First-principles data

Calculations on interstitial Cu (Cu_i) in ilmenite-type zinc metagermanate with the study of a defect (r2SCAN, against HSE06's band edges) yield a defect's formation energy in mid-gap, under the growth that favours it of 1.83 eV and a mid-gap cost of interstitial Cu from its element of 1.83 eV. Calculations on interstitial Na (Na_i) in alpha-zinc molybdenum oxide with the study of a defect (r2SCAN, against HSE06's band edges, with one trapped carrier's self-interaction removed) yield a defect's formation energy in mid-gap, under the growth that favours it of -0.39 eV and an interstitial's formation energy in mid-gap, from its element of -2.84 eV. With the study of a defect (r2SCAN+rVV10, against HSE06's band edges), we obtain for substitutional O on the Se site (O_Se) in ordered Hg0.25Zn0.75Se [Pmn21] a defect's formation energy in mid-gap, under the growth that favours it of 0.92 eV and a defect's formation energy in mid-gap on its cheapest site, under the growth that favours it of 0.92 eV. With the study of a defect (r2SCAN, against HSE06's band edges), we obtain for interstitial N (N_i) in Ti3La4O12 [R-3] a defect's formation energy in mid-gap, under the growth that favours it of 5.15 eV and an interstitial's formation energy in mid-gap, from its element of 4.12 eV. Calculations on Li on Zn's site in CuZn2GaTe4 [I-42m] with the study of a defect (r2SCAN, against HSE06's band edges) yield a defect's formation energy in mid-gap, under the growth that favours it of -0.16 eV. With the study of a defect (r2SCAN, against HSE06's band edges, with one trapped carrier's self-interaction removed), we obtain for interstitial Li (Li_i) in dizinc titanate [P4322] a defect's formation energy in mid-gap, under the growth that favours it of 0.54 eV and an interstitial's formation energy in mid-gap, from its element of -1.53 eV. With the study of a defect (r2SCAN+rVV10, against HSE06's band edges), we obtain for substitutional P on the S site (P_S) in InHg2AgS4 [Cm] a defect's formation energy in mid-gap, under the growth that favours it of 1.85 eV. With the study of a defect (r2SCAN+rVV10, against HSE06's band edges), we obtain for substitutional Ni on the Al site (Ni_Al) in BiAl2P [I-42d] a defect's formation energy in mid-gap, under the growth that favours it of 3.08 eV.